CrV3O9 [P6_3/mmc, hexagonal] by r2SCAN => formation energy -2.48 eV per atom
Li11RhMo6O24 [P1] by HSE06 (remark: the magnetic order is undecided) => magnetic moment 0.05 μB per atom
ScGa2AlO6 [Pna2_1, orthorhombic] by PBE0 => calculated least direct gap 6.34 eV, calculated band gap with spin-orbit coupling 6.34 eV, density 4.83 g/cm³
LuB3C3 [P6_3/mcm, hexagonal] by r2SCAN => shear modulus 98 GPa, Young's modulus 247 GPa
K2W6Se3S3 [P-3, trigonal] by r2SCAN+rVV10 => magnetic moment 0.00 μB per atom
Be2Sc2Al4O11 [C2/c], (110) surface by r2SCAN => surface energy 1.60 J/m²
BiCo3O6 [C2/m, monoclinic], no spin by r2SCAN+U => formation energy -1.20 eV per atom
CaFe3O(PO4)3 [P2_1/m, monoclinic] by r2SCAN+U => formation energy -2.40 eV per atom
Ta11Pd20Hg8(001) [Immm, orthorhombic] by r2SCAN+rVV10 => work function 4.28 eV
MgPt3Cu2 [Cmmm, orthorhombic] by r2SCAN => shear modulus 68 GPa, Young's modulus 182 GPa
SnGeO2F4 [P-1, triclinic] by G0W0@r2SCAN => calculated band gap by G0W0 5.23 eV
Fe8Pt [I4/mmm, tetragonal] by r2SCAN => formation energy -0.09 eV per atom
Ge5As2Te8 [P-3m1, trigonal] by r2SCAN+rVV10 => formation energy -0.01 eV per atom
NaCuAl2S4 [Pc, monoclinic] by r2SCAN, averaged at 300 K, over all directions => mean hole mass 7.15 mₑ
Te6S3O20 [Pm, monoclinic] by r2SCAN+D4 => energy above competing phases 30 meV/atom
Li2Al2VO5 [C2/m, monoclinic] by r2SCAN+U => largest atomic moment 2.14 μB, magnetisation 0.00 T, lead of parallel spins over the best other order -230 meV per magnetic atom
Ca4SnSe2S3 [R-3m] by r2SCAN => electronic permittivity by r2SCAN 6.12
Zr2SnO5 [P21] by HSE06 => calculated band gap 2.72 eV
K2MgAu9 [Pmm2], (001) surface by RPBE (remark: on the KAu side of (001), next to Au and K) => barrier to splitting adsorbed O2 in RPBE 0.32 eV, transition-state energy for splitting O2 in RPBE -0.50 eV, energy of O2's fragments side by side in RPBE -1.75 eV
Zr7ReN8(210) [Fm-3m, cubic] by PBEsol => surface energy 2.18 J/m²
AgAl5S8 [P-42m, tetragonal] by r2SCAN+rVV10 => shear modulus 22 GPa, Young's modulus 56 GPa
Ba8Bi3AsSe2 [C2] by HSEsol => formation energy -1.50 eV per atom
DyRuSi2 [Pbcm, orthorhombic] by r2SCAN => shear modulus 64 GPa, Young's modulus 167 GPa
Li2HoYTe4(0001) [P-3m1, trigonal] by r2SCAN+rVV10 (remark: may be polar) => surface energy 0.91 J/m²
Cu2In3 [P-3m1, trigonal] by r2SCAN => magnetic moment 0.00 μB per atom
Cs6CaGe8 [Pa-3] by r2SCAN => bulk modulus 11 GPa
Mg9ScZr8N18 [C2/m, monoclinic] by r2SCAN => density 5.03 g/cm³, energy above competing phases 34 meV/atom, cohesive energy 5.76 eV/atom, states at Fermi level 0.17 per eV per atom
RbKCaSnO4 [I-4, tetragonal] by HSE06 => formation energy -1.91 eV per atom
Y3Ga3Mo2O12 [Ia-3d] by r2SCAN => volume 12.2 Å³ per atom
Ag2SnSe3 [Cc, monoclinic] by r2SCAN => shear modulus 8 GPa, Young's modulus 22 GPa
Li3YAu12(111) [Im-3m, cubic], slab: large by r2SCAN => adsorption energy of H by r2SCAN 0.02 eV, adsorption energy of S by r2SCAN -1.16 eV, adsorption energy of H less that of S by r2SCAN 1.18 eV
BaTh2N3 [C2/m, monoclinic] by r2SCAN => formation energy -1.49 eV per atom